W(PO₄)F [C2/c]
functional: r2SCAN+U
bulk elastic modulus: 63 GPa

Zr2AuZn2 [C2/m]
functional: DFT-r2SCAN
unscreened free-carrier plasma energy ħω_p: 3.12 eV
minimum Drude plasma frequency over polarization directions: 2.61 eV
lowest-energy plasmon: 14.53 eV
plasmonic figure of merit −ε′/ε″ at 633 nm: 0.25
fraction of incident sunlight absorbed by an opaque specimen: 41 %
luminous transmittance of a 10 nm thick film: 28 %